Calculated properties

r2SCAN+rVV10 run on Ga3P3H2 (R3m), sheet, 1 layer (remark: doubtful: it includes the strain energy of another functional's geometry) finished: E_form = -0.26 eV atom⁻¹
DFT (PBEsol) run on beta-cesium chromium trichloride (remark: not the ground state) finished: E_form = -1.44 eV atom⁻¹
PET-OMat-S (machine-learned potential) run on hexagonal CaZn5 (P6/mmm) finished: E_form = -0.22 eV atom⁻¹ [measured: formation enthalpy = -33 kcal/mol (hexagonal, 298 K)]
WC run on monoclinic ordered ZnSn0.5Si0.5N2 (Pc) finished: E_form = -0.56 eV atom⁻¹
MACE-MPA-0 (machine-learned potential) run on trigonal ordered KPbP0.5Sb0.5 (P3m1) finished: E_form = -0.26 eV atom⁻¹
SCAN run on hexagonal LiGaGe (P6_3mc) (remark: doubtful: it includes the strain energy of another functional's geometry) finished: E_form = -0.29 eV atom⁻¹
DFT (PBE) run on ZrTaC2 (P4/mmm) finished: E_form = -0.81 eV atom⁻¹
SevenNet-0+D3(BJ) (machine-learned potential) run on tetragonal Ba3Sr3PbSnO2 (P-4m2) finished: E_form = -1.55 eV atom⁻¹